Calculated properties

PBE+D3(BJ) run on antifluorite sodium selenide (Fm-3m, No. 225), -0.5% biaxial strain parallel to (111) finished: theoretical band gap = 2.21 eV
r2SCANh run on ordered Sc0.75Al0.25N (P3m1, No. 156), lattice parameters set to Ga3AlN4 values finished: theoretical band gap = 4.04 eV